DFT results

We ran DFT-r2SCAN on Ni$_{3}$La$_{3}$Sb$_{4}$ (I$\bar{4}$3d, No. 220) and found that its ρ is 7.69 g/cm³, its formation energy ΔE$_{cp}$ relative to the most competing phases is 77 meV/atom, its cohesive energy (E$_{coh}$) is 4.50 eV per atom and its DOS at E$_{F}$ is 0.95 per eV per atom.
We ran DFT-r2SCAN on InCuSeS (I2$_{1}$2$_{1}$2$_{1}$, No. 24) and found that its ρ is 5.26 g/cm³, its formation energy ΔE$_{cp}$ relative to the most competing phases is 5 meV/atom and its cohesive energy (E$_{coh}$) is 3.54 eV per atom.